Sn substituting for Al at the Σ5 (310)[001] symmetric tilt grain boundary in CsCl-type IrAl, substituting on the most compressed Al site, one solute atom per 0.85 nm² by r2SCAN (remark: not checked against measurements) -> segregation energy E<sub>seg</sub> (zero: solute substituting in bulk IrAl, negative: bound) -0.72 eV
P on the Al site at the coincidence interface between IrAl(110) and O-terminated α-quartz SiO<sub>2</sub>(0001), one impurity atom per 1.27 nm², near-coincidence match of 10:6 surface cells, in-plane rotation 0°, misfit accommodated by straining SiO<sub>2</sub> 1.4% and -0.6% by RPBE (remark: not checked against measurements; an idealized interface, with no sites tried inside the SiO2; the partner has distorted) -> ΔE<sub>seg</sub> for the lowest-energy segregation site, bulk IrAl substitutional reference (negative = attractive) -2.46 eV